DFT results

Q: What does HSE06 hybrid DFT give for Am₄As₃P (Pm3̄m) (remark: doubtful: it includes the strain energy of another functional's geometry)?
A: The energy of mixing from AmP and AmAs in the Fm-3m structure is -97.25 meV/atom.

Q: What does DFT (PBEsol) give for a (112̄0) slab of MnFe (R3̄m) (6.1 Å thick film) (remark: doubtful)?
A: The work function is 4.14 eV.

Q: What does DFT (PBEsol) give for a neutral Y_Pt center (site 4 of 4) in Y₂Pt₉Ag (P4/mmm) (periodic cell with 24 atoms)?
A: The density of states within about 0.4 eV of the Fermi level is 0.605 states/eV per atom.

Q: What does LAK give for Au substituting for Rh (site 1 of 3) in Y2Rh4AlGe3 (P-4m2) (25% Au)?
A: The density of states within about 0.4 eV of the Fermi level is 0.587 states/eV per atom.